Simulation summary

compound	symmetry	system	theory	minimum optical phonon frequency ω<sub>min</sub> at the Γ point (imaginary modes negative) [1/cm]
LaCo2B2	I4/mmm	-1% biaxial strain in the (001) plane	MACE-MPA-0 (machine-learned potential)	122.3